crystal, symmetry, functional, V/N [Å³ per atom]
monoclinic ordered ZnS0.25Se0.75, Cm, SevenNet-0 (machine-learned potential), 23
tetragonal ordered Cs0.25Rb0.75SrSb, I4mm, DFT-PBEsol, 45